formula & symmetry & system & functional & remark & result & experiment \\
\hline
3C-SiC & F$\bar{4}$3m, cubic & substitutional Cl on the C site (Cl$_\text{C}$), 1 out of 27 & r²SCAN & doubtful & total spin magnetic moment of the cell 0.407 μB; maximum spin magnetic moment on a single atom 0.007 μB & - \\
Pt$_{3}$Ag$_{2}$ & - & thin (0001)-oriented layer, ≈12 Å thick, Pt → Ru substitution at the outermost Pt sites & rev-vdW-DF2 & - & magnetic moment 0.4 μ_B/atom & - \\
Ta$_{2}$Nb$_{5}$Pd & I4/mmm, tetragonal & neutral Ta-on-Pd antisite defect (Ta$_\text{Pd}$), pure-element reservoirs, 32-atom supercell & r2SCAN+SOC & - & defect formation enthalpy ΔH$_{f}$ 0.4 eV & - \\
NiBiTe & P3m1, trigonal & (11$\bar{2}$0) surface plane, 4.0 Å slab & r2SCAN+rVV10 & doubtful & density of states N(E) averaged over approximately E$_{F}$ ± 0.2 eV 0.844 states/eV per atom & - \\
SiCo$_{3}$Ge$_{2}$ & P6/mmm, hexagonal & - & PBEsol & doubtful & density of states N(E) averaged over approximately E$_{F}$ ± 0.4 eV 0.617 states/eV per atom & - \\
CrIrAl2 & Fm-3m & - & r²SCAN & - & density of states N(E) averaged over approximately E$_{F}$ ± 0.2 eV 0.339 states/eV per atom; mean Fermi velocity ⟨v$_{F}$⟩ 3.762 10⁵ m/s; spin polarisation in the vicinity of the Fermi level 69.26 %; G$_{VRH}$ 60.29 GPa; polycrystalline Young's modulus (Hill) 162.7 GPa; single-crystal elastic constant C11 196.8 GPa & - \\
Mn3Ir5 & Cmmm & Cu substituting for Mn (next to 10 Ir and 2 Mn), 1 in 12 & PBEsol & doubtful: the cells may be in different spin or electronic states, so their differences needn't come from the stated change & density of states N(E) averaged over approximately E$_{F}$ ± 0.4 eV 0.953 states/eV per atom; spin polarisation in the vicinity of the Fermi level 22.01 %; total spin magnetic moment of the cell 13.65 μB; maximum spin magnetic moment on a single atom 2.623 μB & - \\
Fe$_{2}$Co$_{5}$Ni & I4/mmm, tetragonal & - & r²SCAN & - & maximum spin magnetic moment on a single atom 2.904 μB & - \\
Zr3Hf3GeSi2 & P-62m & - & PET-MAD-S 1.6 (machine-learned potential) & - & formation energy -0.7 eV/atom & - \\
MgMnRhPt & - & thin (110)-oriented layer, ≈9 Å thick, Mg → Zn substitution at the outermost Mg sites & HISS & - & electron work function 4.5 eV & - \\
Au3Cu & Pm-3m & Hf substituting for Au, 16.7% Hf & LDA & - & density of states N(E) averaged over approximately E$_{F}$ ± 0.4 eV 0.552 states/eV per atom & - \\
scheelite-type LiScF$_{4}$ & - & (001) surface plane, 10.0 Å slab & r²SCAN & - & surface energy σ 0.5 J/m^2 & - \\
In6P2As3Sb & P-4m2 & Se substituting for Sb, 1 in 4 & r²SCAN & - & calculated HOMO-LUMO gap 0.000 eV & - \\
Y$_{2}$PdAuAl$_{4}$ & Amm2, orthorhombic & (010) surface plane, 8.7 Å slab & SCAN+rVV10 & - & electron work function 4.2 eV & - \\
Ca$_{2}$HfPbO$_{6}$ & P2$_{1}$/c, monoclinic & (010) surface plane, 8.7 Å slab & HSE06 & - & electron affinity χ 4.0 eV & - \\
RbKC2 & Pnma & (010) surface, 8.6 Å film & HISS & - & electron affinity χ 0.7 eV & - \\
2H delafossite AgAlO$_{2}$ & - & substitutional As on the Al site (As$_\text{Al}$), 12.5% As doping & HSE06 & - & calculated width of the largest electronic gap close to E$_{F}$ 1.103 eV; calculated HOMO-LUMO gap 1.103 eV & undoped AgAlO2 (β, cristobalite type): band gap 2.95 eV \\
Sn$_{2}$ZnO$_{3}$ & Pmmn, orthorhombic & neutral O-site vacancy (V$_\text{O}$) (next to 2 Sn and 2 Zn), pure-element reservoirs, 24-atom supercell & LDA & doubtful: it includes the strain energy of another functional's geometry & defect formation enthalpy ΔH$_{f}$ 4.1 eV & - \\
Sc4AsTe4 & C2/m & neutral Te vacancy (5-fold site), 27-atom cell, from the pure elements & r²SCAN & - & defect formation enthalpy ΔH$_{f}$ 3.8 eV & - \\
YSc$_{2}$Zn & P4/mmm, tetragonal & substitutional Ga on the Zn site (Ga$_\text{Zn}$), 1 out of 8 & r²SCAN & - & cell length a 3.352 Å; unit cell dimension c 8.479 Å; average distance from the dopant site to its 8 nearest neighbors 2.895 Å; relative variation of the volume per atom -0.017 % & - \\
hexagonal close-packed Ru & - & (10$\bar{1}$1) surface plane, 4.1 Å slab & HSE06 & doubtful: it includes the strain energy of another functional's geometry & surface energy σ 3.1 J/m^2 & - \\
Sb2Ga2O4SeS & I4mm & - & PBEsol & doubtful: the cell and its end members may not have kept one structure & ΔE$_{mix}$ vs. P4mm SbGaO$_{2}$S and P4mm SbGaO$_{2}$Se 5.057 meV/atom & - \\
Hf$_{3}$Ru$_{2}$Pd & - & thin (101)-oriented layer, around 12 Å thick, {310} surface in the parent cubic setting, substitutional Fe on the outermost Ru sites & HSE06 & - & density of states N(E) averaged over approximately E$_{F}$ ± 0.2 eV 0.456 states/eV per atom; spin polarisation in the vicinity of the Fermi level 15.02 %; maximum spin magnetic moment on a single atom 2.260 μB & - \\
CoPd7 & Fm-3m & neutral H interstitial, 32-atom cell & r²SCAN & doubtful & density of states N(E) averaged over approximately E$_{F}$ ± 0.4 eV 0.927 states/eV per atom; spin polarisation in the vicinity of the Fermi level -41.94 %; total spin magnetic moment of the cell 19.32 μB & - \\
RuCo4Ni2 & I4mm & (100) surface, 5.0 Å film & PET-OMat-S (machine-learned potential) & doubtful: the cells may differ in a second way, such as a distortion that only some of them made, so their differences needn't come from the stated change & surface energy σ 2.3 J/m^2 & - \\
BaNbRhAs$_{2}$ & I$\bar{4}$m2, tetragonal & - & MACE-MPA-0 (machine-learned potential) & without LO-TO splitting & highest Γ-point phonon frequency 207 cm^-1 & - \\
Ni$_{3}$Si$_{4}$ & C2/m, monoclinic & (001) surface plane, 4.5 Å slab & LDA & - & electron work function 4.8 eV & - \\
BaSrPdAl & R3m, rhombohedral & neutral Ba-on-Sr antisite defect (Ba$_\text{Sr}$), pure-element reservoirs, 28-atom supercell & HSE06 & doubtful: it includes the strain energy of another functional's geometry & defect formation enthalpy ΔH$_{f}$ 0.0 eV & - \\
CaNbBi2O8 & Cmmm & (010) surface, 7.1 Å film & PBEsol & - & density of states N(E) averaged over approximately E$_{F}$ ± 0.2 eV 0.191 states/eV per atom & - \\
RbAlPH & P6$_{3}$mc, hexagonal & - & PBEsol & - & single-crystal elastic constant C33 56.78 GPa; single-crystal elastic constant C44 25.51 GPa; Poisson's ratio (Hill) 0.237; longitudinal sound velocity v$_{l}$ (polycrystalline) 5.180 km s⁻¹; S-wave velocity of the polycrystalline material 3.042 km s⁻¹; Debye temperature from elastic constants 362.1 K & - \\
2H-InAs & - & substitutional Ag on the In site (Ag$_\text{In}$), 1 out of 18 & optB88-vdW & - & calculated HOMO-LUMO gap 0.000 eV & - \\
Ti$_{3}$TaAl$_{4}$ & C2/m, monoclinic & neutral H at an interstitial site (H$_\text{i}$), pure-element reservoirs, 32-atom supercell & r2SCAN+SOC & doubtful: it includes the strain energy of another functional's geometry & defect formation enthalpy ΔH$_{f}$ 0.0 eV & - \\